Simulation summary

At the r2SCAN meta-GGA level, an O atom (bonded to 2 In and 2 Ga; to 2 In and 1 Ga without the defect; 2.53 Å from the defect) at an O vacancy holding two H (charge 0; as two H on metals; the missing O was bonded to 2 In and 2 Ga; nearest metals In at 1.9 Å, Ga at 2.1 Å, In at 2.1 Å, Ga at 2.9 Å and Ga at 3.4 Å) in indium gallium oxide (amorphous, 2 In per 1 Ga) (remark: such values missed their lab check; a learned potential made the glass; includes a lasting rearrangement of the glass) shows a nuclear quadrupole coupling constant C_Q of ¹⁷O of 4.10 MHz and a η (EFG) of 0.38.

According to r2SCAN+rVV10, a C atom (in C4H12GaN2; bonded to 3 H and N; one of 4 alike) of the adsorbed product of the step O-H* + Ga(NMe2)3 → O-Ga(NMe2)2* + HNMe2 on hydroxylated monoclinic HfO2(-111), with 2.3 terminal OH and 2.3 bridging OH per nm² (coverage 0.76 per nm²) (remark: the product may have lower forms) has a shortest C–H bond length of 1.09 Å, a longest C-H bond distance of 1.10 Å, a carbon–nitrogen bond length of 1.48 Å and a vertical distance above the highest heavy atom of the adsorbate-free surface of 1.2 Å.

At the GGA-PBEsol level, N diffusion along the coincidence interface of Mo(110) with N-terminated wurtzite AlN(000-1) (6:5 heterointerface supercell, azimuthal angle 19.5°, misfit strain of 1.4% and -0.6% accommodated in AlN) (remark: the same calculation in r2SCAN missed its lab check; an idealized interface) shows an activation energy for diffusion along [-111] (including any defect formation energy) of 1.87 eV, an activation energy for diffusion along [1-12] (including any defect formation energy) of 1.94 eV, an activation energy difference relative to bulk diffusion, along the easiest direction of 1.08 eV and an effective boundary activation energy with segregation, Qgb + E_seg, minus the bulk activation energy (lowest-Q direction) of -0.34 eV.

According to harmonic transition-state theory on optB88-vdW//rev-vdW-DF2, CH2CH* → CH2* + CH* on Si/Ti-terminated Ti5Si3(0001) (remark: the same calculation in rev-vdW-DF2 missed its lab check on barriers; the program warned about an electronic state) has a log10(k1/s⁻¹), forward step, T = 200 °C of 2.8, a log10(k1/s⁻¹), forward step, T = 300 °C of 4.7, a log10(k1/s⁻¹), forward step, T = 400 °C of 6.0 and a log10 kb (s⁻¹ per site, unit coverages) at 300 °C of -1.0.

According to HSE06 on r2SCAN geometries, an In atom (bonded to 6 O; 3.86 Å from the defect) at an O vacancy holding two H (charge +2; as one H on metal and a hydroxyl; the missing O was bonded to 3 In; nearest metals In at 2.0 Å, In at 2.3 Å, In at 2.7 Å, Zn at 2.8 Å and In at 3.5 Å) in indium zinc oxide (amorphous, 5 In per 1 Zn) (remark: such values missed their lab check, which had only other elements; a learned potential made the glass; the sign means little, as η is near 1) has a ¹¹⁵In C_Q of 180 MHz.

At the PBEsol at r2SCAN's lattice level, interstitial N next to interstitial N in wurtzite AlN (space group P63mc) (charge 0, C1 symmetry, local vibrational mode: the 2nd highest of 3, mainly a stretch of N-N) shows a mode frequency (harmonic) of 1195 cm-1.

According to harmonic transition-state theory on rev-vdW-DF2, the reaction Ru(chd)(CO)3* → Ru(CO)3* + chd* on Ru(0001) precovered with 3.8 CO per nm² (1.59 nm² cell, chd: 1,3-cyclohexadiene) (remark: this method missed its lab check on clean surfaces' barriers; only an estimate, as no saddle converged; may be too fast, as any rise to the separated fragments isn't counted) has a log10(k1/s⁻¹), forward step, T = 200 °C of -3.3, a log10(k1/s⁻¹), forward step, T = 300 °C of -0.4, a log10(k1/s⁻¹), forward step, T = 400 °C of 1.7 and a log10 of the reactive sticking coefficient at 300 °C, neglecting site blocking by the layer of 0.0.

According to rev-vdW-DF2 with spin-orbit coupling, polar α-In2Se3-type monolayer Al2Se3 covered with a monolayer of GaSe (1×1 on 1×1 supercell, polar layer strained to match, on reversing its polarization from pointing away from GaSe to pointing toward it) (remark: not checked against measurements) has a change in conduction band alignment (CBM of GaSe referenced to the polar layer's CBM) of -1.675 eV and a change in the site-averaged electrostatic potential difference (GaSe minus polar layer) of 1.642 V.

According to GGA-PBEsol, BeO (space group #186) (wurtzite, uniaxial tension along [10-10], all other stress components relaxed) has a σ_true at 1% tensile strain of 3.87 GPa, a σ_true at 2.5% tensile strain of 9.44 GPa, a σ_true at 5% tensile strain of 18.2 GPa, a σ_true at 7.5% tensile strain of 26.0 GPa, a σ_true at 10% tensile strain of 32.6 GPa and a σ_true at 12.5% tensile strain of 37.7 GPa.

According to r2SCAN on r2SCAN+rVV10 geometries, a substrate-free Hf0.5Zr0.5O2 film 6 cation layers thick, cut parallel to the (101) plane of the tetragonal P42/nmc crystal (indexed on a 3.6 × 3.6 × 5.2 Å cell, Hf and Zr in alternate planes, bare, doped with 2 N for O and 1 O vacancy per 45 Å² cell, dopants in the outermost cation layer) (remark: the same calculation in r2SCAN+rVV10 missed its lab check; the doped film is only metastable; the doped film is only metastable with the dopants in the middle; includes a rearrangement of a face with the dopants in the middle) has a dopant segregation energy ΔE_seg from the middle of the film (negative when favoured) of -0.319 eV per N.

According to HSE06 (relaxed in HSE06), a V_O filled by one H in amorphous In-Si-O, In:Si = 5:1 (remark: a learned potential made the glass; not checked against measurements) has a std. dev. of ΔEr per H over sites, vacancy filled from H2 gas, charge 0 when empty and +1 when filled, Fermi level at the conduction band minimum of 0.54 eV and a std. dev. of ΔEr per H over sites, vacancy filled from H2 gas, charge +2 when empty and +1 when filled, Fermi level at the conduction band minimum of 0.60 eV.

According to r2SCAN meta-GGA, an O atom (bonded to 3 In and 2 Zn; to 3 In and 1 Zn without the defect; 3.11 Å from the defect) at interstitial H (charge -1; as H on metal; nearest metals Zn at 1.7 Å, Zn at 1.7 Å, Zn at 2.1 Å, In at 3.4 Å and Zn at 3.5 Å) in indium zinc oxide (amorphous, 1 In per 1 Zn) (remark: such values missed their lab check; a learned potential made the glass; usually not the lowest form at this charge; includes a lasting rearrangement of the glass) has a nuclear quadrupole coupling constant C_Q of ¹⁷O of 2.08 MHz and a η (EFG) of 0.54.

According to RPBE on r2SCAN geometries, one impact of a neutral 5 eV O atom on amorphous SiO2 with 1.4 free OH per nm² (incident along the normal, aimed at a point 0.1 Å from the highest Si atom, on a line that passes 1.28 Å from O at the top and 1.96 Å from H 0.1 Å above the top, slab at 0 K, at the moment of the greatest force on the projectile) (remark: not checked against measurements; one trajectory, not a mean; a learned potential made the glass) has a system potential energy measured from that of the unperturbed target and the free projectile of 2.80 eV.

At the r2SCAN+rVV10 level, a bilayer of GaSe-type GaInTe2 (Te-Ga-In-Te from the bottom) with its upper layer shifted 7/12 of the cell's long diagonal from AbbA AccA stacking (sites lettered from the bottom, anions in capitals, AbbA BaaB is at 1/3) (remark: not checked against measurements) shows an E_rel vs. AbbA BaaB stacking of 12.59 meV per unit cell, an interlayer spacing d (between the facing atomic planes) of 3.531 Å and an electrostatic potential offset between vacuum plateaus (top minus bottom) of -244.1 mV.

According to r2SCAN+rVV10 on rescaled rev-vdW-DF2 geometries, O migration toward the surface in the Si-terminated hexagonal MoSi2(10-11) slab (initial state: most stable subsurface site down to 2.15 Å, final state: most stable surface site, 1.4 O atoms nm⁻²) (remark: not checked against measurements; a host atom moved far off its site; the saddle leads to a state with a displaced host atom; not the effective barrier, as the route passes a lower minimum that would trap the atom) has an ETS − EIS without zero-point energy of 0.08 eV.

According to ωB97M-V//ωB97X-D3(BJ), the ligand-exchange pathway from Zr(CH3)2F2 + Al(CH3)3 to Zr(CH3)3F + Al(CH3)2F in the gas phase (remark: not checked against measurements) has an enthalpy change of the reaction at 298 K of 34.2 kJ mol⁻¹, a ΔrG(100 °C, 1 bar) of 30.9 kJ mol⁻¹, a ΔrG(200 °C, 1 bar) of 29.9 kJ mol⁻¹, a ΔrG(300 °C, 1 bar) of 28.9 kJ mol⁻¹ and a ΔrG(400 °C, 1 bar) of 27.8 kJ mol⁻¹.

At the transition-state theory on r2SCAN+rVV10 level, an isolated Al atom adsorbed at the B-type ledge of Zn(0001) (triangular microfacet geometry) (remark: this method missed its lab check on barriers; the adatom is metastable, as it's lower once it enters or rearranges the surface; the saddle is unconfirmed) shows a single-path rate of adatom descent at the step via the hopping mechanism at 25 °C of 1.9e+07 s⁻¹, a single-path rate of adatom descent at the step via the hopping mechanism at 100 °C of 2.2e+08 s⁻¹, a single-path rate of adatom descent at the step via the hopping mechanism at 250 °C of 3.6e+09 s⁻¹ and a single-path rate of adatom descent at the step via the hopping mechanism at 400 °C of 1.7e+10 s⁻¹.

At the r2SCAN+rVV10//rev-vdW-DF2 level, solid Fe(hfac)2(thf)2 (molecular crystal, Pna2₁ symmetry, Z = 8 per primitive cell) (remark: the same calculation in rev-vdW-DF2 missed its lab check on differences between like compounds) shows an electronic sublimation energy (no vibrational corrections) of 166.8 kJ mol⁻¹ and an estimated sublimation enthalpy ΔH_sub at 298 K (static ΔE_sub − 2RT) of 161.8 kJ mol⁻¹.

According to PBEsol ΔSCF on HSE06 geometries, a Si atom (bonded to 4 C at 1.87 to 1.96 Å; 2.5 Å from the defect's centre; 0.7 Å into the 4H-SiC from the interface at the Si face (0001) of 4H-SiC) at interstitial H (charge +1; 1.1 Å into the amorphous SiO2 from the interface at the Si face (0001) of 4H-SiC) in a stack of nitrided SiO2/4H-SiC (polar faces) (remark: atoms' shifts narrowly missed their lab check; one small model of the interface; the frozen core made Si's shifts 12% too large in test molecules) has a Si 2p CLS vs. the same atom with the defect absent of 0.60 eV, a ΔEB^initial(Si 2p) vs. the same atom without the defect of 0.59 eV and a final-state component of the Si 2p CLS vs. the same atom in the defect-free cell of 0.01 eV.

At the r2SCAN+rVV10//rev-vdW-DF2 level, the reaction Rh(cod)(Cp)* → Rh(Cp)* + cod* on Rh(211) precovered with 7.9 O per nm² (1.78 nm² cell, cod: 1,5-cyclooctadiene) (remark: the same calculation in rev-vdW-DF2 missed its lab check on clean surfaces' barriers; the surface itself rearranges; the layer rearranges into a higher form than its reference, and a lower one may exist; an adsorbate's ring lies on the surface, and has nearly left its metal; DFT didn't follow the whole path; the slab's lower magnetic state isn't used) shows an ETS − EIS, with the adsorbed reactant as initial state of 1.48 eV.

According to r2SCAN+rVV10//rev-vdW-DF2, the reaction RhCl(CO)2* + Si* → Rh(CO)2* + SiCl* on Si-terminated MnP-type RhSi(011) (axes b < a < c) precovered with 12.6 Si per nm² (1.58 nm² surface supercell) (remark: the same calculation in rev-vdW-DF2 missed its lab check on clean surfaces' barriers; the search may have missed a lower arrangement of the layer) has a change in apparent activation energy relative to the clean surface, both measured from the gas phase of 0.38 eV.

According to ωB97M-V/SMD//B3LYP-D4, the aqueous oxidation of the Ge-Si bond of GeH2-Si on an edge of a ten-atom cage cut from silicon and capped with H, as on a (100) face, with Si elsewhere (a cluster model of SiGe) by H2O2 (3 additional explicit water molecules, 1 M etchant, stepwise oxidation) (remark: this method missed its lab check; ωB97M-V's barriers for Ge and SiGe are far above those from measured etch rates) has an effective activation Gibbs energy at 25 °C (maximum rise above the lowest preceding minimum, reactants included) of 132.6 kJ mol⁻¹, a log10 of the pseudo-first-order Eyring rate constant per bond in s⁻¹ at 25 °C and 1 mol/L etchant of -10.4 and a log k2 (Eyring, per bond, k2 in M⁻¹ s⁻¹, 25 °C, infinite dilution) of -10.4.

At the HSE06 ΔSCF on r2SCAN+rVV10 geometries level, a C atom (bonded to 2 H, O and C) of intact adsorbed EtOH on bare 4H-SiC(11-20) (coverage 0.93 × 10¹⁴ cm⁻²) (remark: at best metastable, as a reacted form is lower; less sure, as electrons probably drifted into a level that the hole pulls down) shows a C 1s binding energy (referenced to the vacuum level of the adsorbate-free surface, calibrated to one measured line) of 292.33 eV and a carbon 1s core-electron binding energy shift (ΔCEBE) from the same level in the substrate of 4.44 eV.

At the binary-encounter-Bethe (BEB) theory on Hartree-Fock orbitals with an ωB97M-V threshold level, gaseous ReO3H (name: hydridotrioxorhenium) (remark: not checked against measurements) shows an electron-impact ionisation rate coefficient for Maxwellian electrons at kT = 2 eV of 5.7e-17 m³/s, an electron-impact ionisation rate coefficient for Maxwellian electrons at kT = 3 eV of 7e-16 m³/s, an electron-impact ionisation rate coefficient for Maxwellian electrons at kT = 5 eV of 6.3e-15 m³/s and an electron-impact ionisation rate coefficient for Maxwellian electrons at kT = 10 eV of 4.2e-14 m³/s.

According to dielectric-dependent r2SCAN hybrid on r2SCAN geometries, Mg on Al's site at the Al core of the 30° Shockley partial in AlAs (space group F-43m) (Burgers vector 1/6⟨112⟩, line along ⟨110⟩, glide plane (111), core structure: glide set, with its core atoms paired along the line, one defect per 16.1 Å of line) (remark: the same calculation in r2SCAN missed its lab check in Si; includes the potential of a charged line, which depends on the cell) has a segregation energy from the bulk (charge state -1) to the dislocation core (charge state +1), Fermi level at mid-gap, sign chosen so that positive means attraction of 0.64 eV.

According to r2SCAN meta-GGA, a Ga atom (bonded to 4 O; 3.10 Å from the defect) at interstitial H (charge +1; as a hydroxyl; nearest metals Zn at 2.4 Å, Zn at 2.6 Å, Zn at 3.1 Å, Ga at 3.1 Å and Zn at 3.1 Å) in gallium zinc oxide (amorphous, 1 Ga per 5 Zn) (remark: such values missed their lab check; a learned potential made the glass) has a C_Q (e²qQ/h) of ⁷¹Ga of 16.7 MHz and a η (EFG) of 0.46.

According to ωB97M-V//ωB97X-D3(BJ), the gas-phase protolysis GeCl3OCH3 + CH3OH → GeCl2(OCH3)2 + HCl has an enthalpy change of the reaction at 298 K of 18.4 kJ mol⁻¹, a ΔrG(100 °C, 1 bar) of 28.9 kJ mol⁻¹, a ΔrG(200 °C, 1 bar) of 32.0 kJ mol⁻¹, a ΔrG(300 °C, 1 bar) of 35.0 kJ mol⁻¹ and a ΔrG(400 °C, 1 bar) of 38.0 kJ mol⁻¹.

At the r2SCAN+rVV10 level, Ho-doped polar orthorhombic HfO2 (Pca2₁) with Ho on 6.25% of cation sites and charge-compensating vacancies on 1.56% of O sites (0 GPa, Hf30Ho2O63 quasirandom supercell, single configuration) (remark: not checked against measurements) shows a Hill bulk modulus, BH of 220 GPa and a GH of 111 GPa.

According to DFT-LDA, SrZrO3 perovskite with 2 Gd on Sr sites and 1 strontium vacancy per 8 f.u. (0 K clamped monodomain response, lowest-energy atomic arrangement found, zero-stress geometry in Pm, axes apc ≤ bpc ≤ cpc) (remark: not checked against measurements) has an a-axis large-signal dielectric constant κ for a ±1 MV/cm field swing of 29.1, an induced dipole moment per unit volume along a at 1 MV/cm (stiffer bias polarity) of 2.47 μC cm⁻², an a-axis stored energy density U at 1 MV/cm for the stiffer polarity of 1.23 J/cm³, an induced dipole moment per unit volume along a at 1 MV/cm (softer bias polarity) of 2.51 μC cm⁻² and a stored energy density ∫E dP from 0 to 1 MV/cm along a, in the softer sense of 1.25 J/cm³.

According to r2SCAN on HSE06 geometries, a vacancy–fluorine defect pair (V_O–F_O) in zircon (ZrSiO4) (charge -2, spin 1/2, about Cs symmetry, nucleus: O with 1 Si at 1.62 Å and 2 Zr at 2.13 to 2.26 Å, 3.88 Å from the atom with the most spin, mean of 2 alike) (remark: in a test radical the isotropic part was over 25% off the all-electron value) has a ¹⁷O A_iso of -11.0 MHz and a ¹⁷O anisotropic HFCC A_aniso (A∥ = A_iso + 2A_aniso) of -1.54 MHz.

At the PBE0-D3(BJ)//ωB97X-D3(BJ) level, gaseous Mo(CO)5(py) (name: pentacarbonyl(pyridine)molybdenum) (remark: not checked against measurements) shows an IE_v of 7.49 eV, an adiabatic ionization potential of 7.26 eV, an electron affinity at the fixed neutral geometry of 0.58 eV, an electron affinity E(optimized neutral) − E(optimized anion) of 0.83 eV and an anion VDE of 0.93 eV.

At the G0W0@ωB97X-D3(BJ)//ωB97X-D3(BJ) level, gaseous NbF5(SMe2) (name: (dimethyl sulfide)pentafluoroniobium) (remark: not checked against measurements) shows an ionisation energy of occupied level 1, counted from the highest, degenerate levels grouped of 10.7 eV, an ionisation energy of occupied level 2, counted from the highest, degenerate levels grouped of 12.7 eV, an ionisation energy of occupied level 3, counted from the highest, degenerate levels grouped of 13.9 eV, an ionisation energy of occupied level 4, counted from the highest, degenerate levels grouped of 14.0 eV, an ionisation energy of occupied level 5, counted from the highest, degenerate levels grouped of 14.6 eV and an ionisation energy of occupied level 6, counted from the highest, degenerate levels grouped of 15.1 eV.